First-principles data

compound	space group	case	functional	remark	result
H-terminated Ge(100)-(2×1) (one H per dimer atom)	-	gain peak (mostly the antisymmetric C-H stretch of CH3 bonded to N; the lower in wavenumber of 2 such) in the infrared difference spectrum (after less before, reacting groups only, field normal to the surface, 20 cm-1 line width) of the step Ge-H* + SiMe3(NMe2) → Ge-NMe2* + SiHMe3, slab model with a cell area of 1.3 nm²	r2SCAN+rVV10	the product may have lower forms	harm. freq. 3054 cm⁻¹
hydroxylated β-Ga2O3(010), with 5.8 terminal OH and 5.8 bridging OH per nm²	-	reaction O-H* + AlCl3 → O-AlCl2* + HCl (first ligand exchange), 1.37 nm² cell	RPBE//r2SCAN+rVV10	not checked against measurements	adsorption energy prior to reaction, negative for binding -0.99 eV; reaction energy ΔE, separated reactants → separated products -0.93 eV; E_rxn at the most stable site found (separated products vs. separated reactants) -1.42 eV; E_rxn with the gaseous product still adsorbed, relative to the separated reactants -1.07 eV; energy required to desorb the gaseous product 0.14 eV
a shorted capacitor of polar (Pca21) Hf0.5Zr0.5O2 (111) between Ir(111) electrodes	-	6 cation planes thick, ordered alloy, fcc Ir strained to fit the film, abrupt single-domain model, polarization counted from cubic fluorite, with 1/2 F added for each outermost cation at its top interface, polarized toward the top interface, at the interface that the polarization points toward	r2SCAN+rVV10	not checked against measurements; the film reconstructed here	interfacial separation (outermost film cations to first electrode plane) 2.99 angstrom; Δz_buckling (first electrode layer) 0.13 angstrom; Bader charge summed over the near half of the electrode, per interface area 0.89 e/nm²; mean Bader charge q_Bader of the film's outermost F -0.78 e; mean Bader charge q_Bader of the film's outermost O -1.21 e; greatest out-of-plane protrusion of the film's F atoms past its interfacial cation layer 0.85 angstrom
hydroxylated wurtzite ZnO(0001), with 5.6 bridging OH per nm²	-	surface Zn atom (bonded to 4 O; 1.3 Å below the adsorbate-free surface's top heavy atom; one of 4 alike) beside reacted GaEt3 (split into C4H10Ga (on O) and C2H5 (on Zn)), coverage 0.92 per nm²	r2SCAN on r2SCAN+rVV10 geometries	the slab has an unscreened polarization field; other products may be lower	net Bader charge of the zinc atom in the ground state 1.29 e; q_Bader(Zn) with the core hole (hole charge included) 1.86 e; initial-state Zn 2p3/2 CLS range over like atoms (max − min) 0.11 eV
hydroxylated bixbyite Y2O3(111), with 3.1 bridging OH per nm²	-	surface Y atom (bonded to 5 O, and to O of the adsorbate; 1.5 Å below the adsorbate-free surface's top heavy atom; one of 2 alike) beside reacted acetic acid (split into C2H3O2 (on Y) and H (on O)), coverage 0.52 per nm²	r2SCAN ΔSCF on r2SCAN+rVV10 geometries	its lab check passed, but had no case like this; its calibration, in a metal, may not carry over; other products may be lower; less sure for a transition metal in a compound	BE(Y 3d5/2) relative to E_vac of the surface prior to adsorption (single-line experimental calibration) 160.49 eV
elementary step O2* → 2O* on Ru(0001) in the presence of 5.9 CH3* per nm²	-	periodic surface cell of 1.02 square nanometres	r2SCAN+rVV10//rev-vdW-DF2	the same calculation in rev-vdW-DF2 missed its lab check on clean surfaces' barriers; any barrier to entering the layer is left out	energy of the activated complex relative to the reactant in the gas phase -2.08 eV
*HCHO → *HCO + *H on the Al/Ru-terminated RuAl(110) facet	-	-	optB88-vdW//rev-vdW-DF2	the same calculation in rev-vdW-DF2 missed its lab check	energy barrier for the surface reaction from the adsorbed initial state 0.05 eV; energy of the activated complex relative to the reactant in the gas phase -1.59 eV
hydrogen-passivated Si0.5Ge0.5(100)-2×1 surface (one H on each dimer atom)	-	C atom (in C5H3F6O2; bonded to 3 F and C; one of 2 alike) of reacted hexafluoroacetylacetone (enol) (turned into C5H3F6O2 (with H from the slab, on Si)), adsorbed at a surface density of 0.82 × 10¹⁴ per cm²	r2SCAN ΔSCF on r2SCAN+rVV10 geometries	not checked against measurements; one random arrangement of the alloy; other products may be lower	carbon 1s core-level shift relative to C bonded to 3 F and C in hexafluoroacetylacetone vapour, averaged over 2 such atoms -1.92 eV; initial-state part of the C 1s shift (relative to C bonded to 3 F and C in gaseous Hhfac, a mean over 2 such atoms) -0.89 eV; final-state (screening) part of the C 1s shift (relative to C bonded to 3 F and C in gaseous Hhfac, a mean over 2 such atoms) -1.03 eV
3C-SiC	F-43m	Rh at the Si position (Rh_Si), 3C, charge state 0, S = 1/2, approx. C_3v symmetry	PBEsol on HSE06 geometries	-	total spin population on the C atoms 0.39 electrons; total spin population on the Rh atoms 0.13 electrons; total spin population on the Si atoms 0.48 electrons
c-In2O3	-	N–Ti defect pair (N_O–Ti_In), ground-state structure at each charge state q	r2SCAN meta-GGA	not checked against measurements	relaxation volume in charge state +2 with the Fermi level at the valence band maximum -2.4 Å^3; relaxation volume in charge state +2 with the Fermi level at the conduction band minimum 8.4 Å^3; minimum dE_f/dε over defect orientations for biaxial tensile strain in the (001) plane, q = +2, E_F at the VBM -17 meV/%; upper bound over defect orientations of the formation energy change per unit tensile biaxial strain in the (001) plane, charge +2, Fermi level at VBM 75 meV/%; dE_f/dε for uniaxial stress ∥ [110] (ε > 0 in tension, q = +2, E_F = E_VBM, min. over orientations) -20 meV/%; maximum strain derivative of the defect formation energy over orientations, uniaxial tension along [110], charge state +2, Fermi level at the VBM 44 meV/%
Si2CN4	Aea2	Rh at the Si position (Rh_Si), Δμ_Rh = 0 eV, Δμ_Si = -2.98 eV, relative to the elemental phases	r2SCAN with HSE06 band edges	the host itself is unstable; the chemical potentials are unsure; not checked against measurements	defect formation energy at the valence band maximum (q = +2) 2.85 eV; defect formation energy at the valence band maximum (q = +1) 2.89 eV; defect formation energy at the valence band maximum (q = 0) 4.03 eV; defect formation energy at the valence band maximum (q = -1) 6.33 eV; defect formation energy at the valence band maximum (q = -2) 10.26 eV; defect formation enthalpy with the Fermi energy at midgap 3.45 eV
surface W vacancy on C11b WSi2(112) with Si termination	-	topmost atoms moved to the most favorable positions found, as-cut periodicity retained	RPBE + transition-state theory with r2SCAN vibrations	the same calculation in r2SCAN missed its lab check on pure metals' adatoms; its lowest form is Si vacancy plus W vacancy plus Si adatom; a lower path may exist; may depend on the cell's size; this form of the face wouldn't be stable in equilibrium	log10 of the [11-1]-direction defect diffusion coefficient in cm²/s at 300 °C -37.2
Zn_Al near the a-Al2O3/a-InGaZnO4 interface	-	4-coordinated site (all O) in amorphous Al2O3, 0.9 Å away from interface 1	HISS	one site in one model; includes a wider rearrangement of the stack; involves a charge at which the stack's own anions bond to each other; not converged with the cell's size; the same calculation in HSE06 missed its lab check	(+1/-1) charge transition level above the VBM of amorphous InGaZnO4 1.59 eV
Si(100)-(2×1):F with one F on each dimer atom	-	etch step (*Si)2(*SiF)SiF + F(g) → (*Si)(*SiF)SiF2 + *Si• (F• breaking the Si-Si back bond; biaxially strained by -2%), in-plane supercell area: 1.14 nm2	rev-vdW-DF2//r2SCAN+rVV10	not checked against measurements; its electronic state is in doubt	reaction energy referenced to the separated reactants -3.98 eV; ΔE_rxn (separated reactants → product, most favourable site found) -3.92 eV
gaseous NbCl5(CO)	-	name: carbonylpentachloroniobium	binary-encounter-Bethe (BEB) theory on G0W0 levels//ωB97X-D3(BJ)	not checked against measurements	total electron impact ionisation cross-section at 12 eV 0.308 Å²; total electron impact ionisation cross-section at 15 eV 3.28 Å²; total electron impact ionisation cross-section at 20 eV 9.13 Å²; total electron impact ionisation cross-section at 30 eV 17.0 Å²; total electron impact ionisation cross-section at 50 eV 23.1 Å²; total electron impact ionisation cross-section at 70 eV 24.3 Å²
isolated Zr adatom at a close-packed step edge of Ir(100)	-	-	transition-state theory on PBEsol with r2SCAN+rVV10's prefactor	the same calculation in r2SCAN+rVV10 missed its lab check on barriers	per-path rate constant for adatom hopping on the terrace at 25 °C 1.1e-05 s⁻¹; per-path rate constant for adatom hopping on the terrace at 100 °C 0.033 s⁻¹; per-path rate constant for adatom hopping on the terrace at 250 °C 320 s⁻¹; per-path rate constant for adatom hopping on the terrace at 400 °C 51000 s⁻¹
the transition state of the gas-phase ligand exchange ReF6 + BH3 → ReHF5 + BH2F	-	doublet path, step 1 of 2	ωB97X-D3(BJ)	-	distance between the B and F atoms that become bonded in the reaction 1.84 angstrom; B-F Mayer bond order (bond formed by the reaction) 0.29
gaseous PtH(CH3)2(PH2)(cod)	-	cod: 1,5-cyclooctadiene	ωB97X-D3(BJ)	a species has a lower, rearranged form	electric dipole moment 4.53 D
amorphous indium gallium zinc oxide with an atomic ratio of In:Ga:Zn = 10:1:1	-	Ga atom (bonded to 4 O; 2.31 Å from the defect) at interstitial H (charge -1; as H on metal; nearest metals In at 1.9 Å, In at 2.1 Å, Ga at 2.3 Å, Ga at 2.6 Å and In at 2.8 Å)	r2SCAN meta-GGA	not checked against measurements; a learned potential made the glass; usually not the lowest form at this charge; without the cell's charged background, about 0.2 eV higher per unit of positive charge; with the core hole its sign may differ	initial-state Ga 1s core-level binding energy shift relative to the Ga average in the defect-free film -0.07 eV; defect-induced initial-state shift in the Ga 1s binding energy of the same atom 0.01 eV
amorphous In-Zn oxide (In:Zn = 1:1)	-	Zn atom (bonded to 4 O; to 5 O without the defect; 3.40 Å from the defect) at an O vacancy (charge 0; the missing O was bonded to 3 In; nearest metals In at 2.0 Å, In at 2.3 Å, In at 2.6 Å, Zn at 3.2 Å and Zn at 3.3 Å)	r2SCAN meta-GGA	not checked against measurements; a learned potential made the glass; it may ionize in a larger cell; with the core hole its sign may differ	initial-state Zn 1s core-level binding energy shift relative to the Zn average in the defect-free film 0.24 eV; defect-induced initial-state shift in the Zn 1s binding energy of the same atom 0.13 eV
aminated m-HfO2(001) (3.8 μ-NH2 nm⁻², 3.8 μ-OH nm⁻²)	-	W atom (in F5W; bonded to 5 F, and to N and O of the surface) of reacted WF6 (split into F5H2NW (with NH2 from the slab, on Hf and O) and F (on Hf)), adsorbed at a surface density of 0.95 × 10¹⁴ per cm²	HSE06 ΔSCF on r2SCAN+rVV10 geometries	not checked against measurements; the surface is metastable, as it has a lower form; other products may be lower; less sure, as electrons probably drifted into a level that the hole pulls down; less sure for a transition metal in a compound	E_B(W 4f7/2) − E_B(W 4f7/2 of W bonded to 6 F in gas-phase WF6) -4.61 eV
HfZrO4	Pc	N–Y defect pair (N_O–Y_Zr), polar orthorhombic phase, Hf and Zr in alternate (001) planes, charge +3, at a 3-fold site of O, C1 symmetry, local vibrational mode: the 2nd highest of 2, mainly a stretch of O-N	PBEsol at r2SCAN's lattice	its lab check passed, but had no case like this	harm. freq. 984 cm⁻¹
reaction Rh(C2H4)2(Cp)* + O* → Rh(cyclo[CCHCHCHCH])(C2H4)2* + OH* on Rh(100)	-	-	harmonic transition-state theory on r2SCAN+rVV10//rev-vdW-DF2	the same calculation in rev-vdW-DF2 missed its lab check on barriers; an adsorbate's ring lies on the surface, and has nearly left its metal	lg(k_f/s⁻¹) at 200 °C, site-normalised, unit coverages 0.9; lg(k_f/s⁻¹) at 300 °C, site-normalised, unit coverages 2.8; lg(k_f/s⁻¹) at 400 °C, site-normalised, unit coverages 4.2; log10(k_rev/s⁻¹) at 300 °C, per site at unit coverages -2.0
lone W ad-atom on Fe(100)	-	-	RPBE	the same calculation in r2SCAN+rVV10 missed its lab check on metal adatoms	adatom adsorption energy E_ads (gas-phase atom as zero, negative if bound) -5.475 eV
Si-O bond breaking by HF(aq) plus H3O⁺(aq) in SiGe modeled as a SiH(GeH3)2-OH cluster	-	associative route in 1 M pre-associated etchant with 3 extra explicit solvent waters	PBE0-D3(BJ)/SMD//B3LYP-D4	this method missed its lab check	Gibbs energy of activation at 25 °C taken as the largest increase from the reactants or any preceding minimum 47.6 kJ/mol; log₁₀(k_TST/s⁻¹) per bond (25 °C, [preassociated etchant] = 1 M) 4.5
the reaction SiFCH3* → SiCH3* + F* on Si-terminated HfSi(210) (axes b < c < a)	-	-	RPBE//rev-vdW-DF2	not checked against measurements	ΔE_rxn (species adsorbed separately) 0.05 eV
reactant complex of the gas-phase ligand exchange Hf(N(CH3)2)3Cp + SiH2Cl2 → Hf(N(CH3)2)2CpCl + SiH2ClN(CH3)2	-	multiplicity = 1	ωB97X-D3(BJ)	-	distance between the Si and N atoms that become bonded in the reaction 1.82 angstrom; Si-N Mayer bond order (bond formed by the reaction) 0.83
amorphous oxide of In and Zn in the atomic ratio 2:1	-	H atom (neighbours Zn at 1.67 Å (which has 3 O), In at 2.04 Å (5 O); nearest O at 2.61 and 2.62 Å) at interstitial H (charge -1; as H on metal; nearest metals Zn at 1.7 Å, In at 2.0 Å, Zn at 2.5 Å, In at 3.1 Å and In at 3.3 Å)	HSE06 on r2SCAN geometries	such values missed their lab check, which had only other elements; a learned potential made the glass; usually not the lowest form at this charge; includes a lasting rearrangement of the glass	nuclear quadrupole coupling constant C_Q of ²H 0.053 MHz; η_Q 0.30
[Zn(C4H13N3)(H2O)3]²⁺ complex in water	-	octahedral, singlet, ligand bound by 3 amine N; ligand, in any protonation state: diethylenetriamine	ωB97M-V/SMD//B3LYP-D4 with no outer waters	-	highest occupied MO energy -9.640 eV; LUMO energy (may be a diffuse state) 0.405 eV; gas-to-solution transfer energy (continuum solvent model) -804.6 kJ/mol; dipole moment μ about the centre of mass 6.65 D
α-cristobalite SiO2 (101) bearing 2.4 Me3SiO groups/nm² and 2.4 OH/nm²	-	reaction O-H* + InMe3 → O-InMe2* + CH4 (first ligand exchange), computational cell spanning 1.63 nm^2	transition-state theory on r2SCAN+rVV10	this method missed its lab check on barriers	log10 of the reaction rate per free site (s⁻¹) from the gas phase at 1 Torr and 100 °C -0.5; log10 of the reaction rate per free site (s⁻¹) from the gas phase at 1 Torr and 200 °C -0.6; log10 of the reaction rate per free site (s⁻¹) from the gas phase at 1 Torr and 300 °C -0.6; log10 of the reaction rate per free site (s⁻¹) from the gas phase at 1 Torr and 400 °C -0.6; lg(k/s⁻¹) for passage over the barrier from the adsorbed state at 100 °C 4.2; lg(k/s⁻¹) for passage over the barrier from the adsorbed state at 200 °C 6.0
β-Si3N4(0001) surface with 6.0 NH2/nm² and 6.0 NH/nm²	-	reaction N-Ti(NMe2)3* + N2H4 → N-Ti(NMe2)2(NHNH2)* + HNMe2 (co-reactant's ligand exchange; following N-H* + Ti(NMe2)4 → N-Ti(NMe2)3* + HNMe2; the grafted Ti is bonded to one NH of the surface), computational cell spanning 1.50 nm^2	transition-state theory on r2SCAN+rVV10	this method missed its lab check on barriers	lg(k/s⁻¹) for passage over the barrier from the adsorbed state at 300 °C 5.5; lg(k/s⁻¹) for passage over the barrier from the adsorbed state at 400 °C 6.6
TiN(111)/t-HfO2(100)/TiN(111) capacitor (P42/nmc film, N-terminated electrodes) under short-circuit boundary conditions	-	thickness 8 cation planes, lattice fixed to that of the polar phase, pseudocubic notation, in-plane fourfold axis along the long axis of the polar phase, rocksalt TiN electrodes matched to the film, abrupt single-domain	PBEsol on r2SCAN+rVV10 geometries	not checked against measurements; an electrode reconstructed; an electrode reconstructed in the reference capacitor	energy difference ΔE with respect to the equivalent polar-film capacitor 113 meV per formula unit; contribution of both interfaces and the field to the energy difference from the polar capacitor 0.29 J/m2